In the lab, CdTe (F-43m) shows a formation enthalpy of -92.5 kJ/mol (single crystal, 298 K). wurtzite CdTe (space group P63mc) was studied in r2SCAN, where its ΔEf equals -0.6 eV atom⁻¹.

Within r2SCAN, the manganese nickel palladium germanide MnNi2Pd3Ge3 (space group Amm2) (remark: doubtful: it includes the strain energy of another functional's geometry) is found to have a ΔEf of -0.3 eV atom⁻¹.